| compound | space group | case | functional | result |
|---|---|---|---|---|
| TaS<sub>2</sub> | - | two-dimensional structure | PBEsol | density of states within about 0.2 eV of the Fermi level 0.730 states/eV per atom |
| VTiO<sub>4</sub> | Cmmm | under biaxial strain of +0.8% in the (100) plane | PBE | density of states within about 0.2 eV of the Fermi level 0.479 states/eV per atom; spin polarisation near the Fermi level 99.45 %; largest spin moment on one atom 0.832 μB |
| CuInCs<sub>2</sub>O<sub>2</sub> | C2/m | at the lattice parameters of Cs<sub>2</sub>AgCuO<sub>2</sub> | PBEsol | density of states within about 0.2 eV of the Fermi level 0.271 states/eV per atom; shear modulus (Hill average) 4.90 GPa; Young's modulus (Hill average) 13.53 GPa; Poisson's ratio (Hill average) 0.380; longitudinal speed of sound in a polycrystal 2.287 km/s; transverse speed of sound in a polycrystal 1.007 km/s |
| VRuO<sub>4</sub> | Cmmm | +1% biaxial (001) strain at constant perpendicular cell length | PBEsol | density of states within about 0.2 eV of the Fermi level 0.575 states/eV per atom; energy relative to the unstrained cell 3.684 meV/atom; mean in-plane stress, positive in tension 6.196 GPa |
| W<sub>2</sub>NbS<sub>6</sub> | - | two-dimensional structure, biaxial in-plane strain ε = +2% | GFN1-xTB (tight binding) | density of states within about 0.2 eV of the Fermi level 0.620 states/eV per atom; energy relative to the unstrained cell 7.833 meV/atom; mean in-plane stress, positive in tension 2.029 N/m |
| Fe2Co2N | P4/mmm | -0.8% biaxial strain in the (001) plane | r2SCAN | density of states within about 0.2 eV of the Fermi level 0.735 states/eV per atom; spin polarisation near the Fermi level -71.16 %; largest spin moment on one atom 2.730 μB |
| FeMo<sub>3</sub>N<sub>4</sub> | P2/m | +3% strain along [010], no Poisson relaxation | PBE | density of states within about 0.2 eV of the Fermi level 0.608 states/eV per atom; spin polarisation near the Fermi level 0.42 %; largest spin moment on one atom 2.663 μB; energy relative to the unstrained cell 12.80 meV/atom; uniaxial stress, positive in tension 13.61 GPa |
| FeZnPBr | Pm | - | PBE | density of states within about 0.2 eV of the Fermi level 0.611 states/eV per atom; largest spin moment on one atom 2.672 μB |
| AuPd2Sn | Ama2 | - | PBE | density of states within about 0.2 eV of the Fermi level 0.475 states/eV per atom |
| WVSi<sub>4</sub> | C2/m | +1% [010] uniaxial strain | r2SCAN | density of states within about 0.2 eV of the Fermi level 0.307 states/eV per atom; energy relative to the unstrained cell 1.038 meV/atom; uniaxial stress, positive in tension 2.588 GPa |
| CsCl-type RuV | - | under biaxial strain of -2% in the (001) plane | PBE | density of states within about 0.2 eV of the Fermi level 1.679 states/eV per atom; mean Fermi velocity 2.933 10⁵ m/s; energy relative to the unstrained cell 7.291 meV/atom; mean in-plane stress, positive in tension -3.342 GPa |
| PdPtTi<sub>2</sub>Si<sub>4</sub> | Pm | - | PBE | density of states within about 0.2 eV of the Fermi level 0.440 states/eV per atom |